Computed values

1. a-InGaZnO₄ (low density, 4.75 g/cc), In atom (bonded to 5 O; 2.78 Å from the defect) at an O vacancy holding two H (charge +2; as one H on metal and a hydroxyl; the missing O was bonded to 2 In, 1 Ga and 1 Zn; nearest metals Ga at 1.9 Å, In at 2.2 Å, In at 2.6 Å, Zn at 2.6 Å and Zn at 3.5 Å): r²SCAN (remark: not checked against measurements; a learned potential made the glass; without the cell's charged background, about 0.2 eV higher per unit of positive charge; with the core hole its sign may differ) In 1s BE shift (initial state only) vs. mean In BE of the defect-free film 0.44 eV, initial-state In 1s core-level binding energy shift relative to the same atom in the defect-free structure 0.65 eV